{"formula": "Sn₂ZnO₃", "sg": "C2/m, #12", "case": "(1 0 0) surface plane, 4.4 Å slab", "xc": "DFT (LDA)", "calculated smallest direct gap [eV]": 0.886}
{"formula": "SnGeSeTe", "sg": "P4mm, #99", "case": "(1 1 0) surface plane, 11.8 Å slab", "xc": "HSE06@PBE", "calculated smallest direct gap [eV]": 0.884}
{"formula": "antifluorite Mg₂Sn", "sg": "Fm3̄m, #225", "xc": "DFT (r2SCAN)", "remark": "doubtful: the gap is so narrow that the bands may be crossed or inverted", "calculated smallest direct gap [eV]": 1.977, "experiment": "smallest direct gap 1.2 eV"}
{"formula": "Li2O", "sg": "Fm-3m", "case": "(111) surface, 13.2 Å film", "xc": "HSE06@PBE", "calculated smallest direct gap [eV]": 4.323}